Calculated properties

## a-InGaZnO<sub>4</sub> (cooling rate 3 K/ps), O atom (bonded to 3 In; 3.87 Å from the defect) at interstitial H (charge -1; as H on metal; nearest metals Ga at 1.6 Å, Zn at 1.8 Å, Zn at 2.5 Å, Ga at 2.6 Å and Zn at 2.7 Å)
r²SCAN results
remark: such values missed their lab check; a learned potential made the glass; usually not the lowest form at this charge
¹⁷O C_Q: 3.77 MHz
EFG tensor asymmetry: 0.40